r2SCAN on r2SCAN+rVV10 geometries run on bare (111)-oriented iridium surface, surface Ir atom (bonded to 9 Ir, and to O of the adsorbate; level with the adsorbate-free surface's top heavy atom; one of 2 alike) beside intact adsorbed Si(OEt)4, surface coverage 0.98 nm⁻² finished: Bader charge of Ir (ground state) = 0.07 e, Bader charge of Ir (with the core hole, counting its charge) = -0.09 e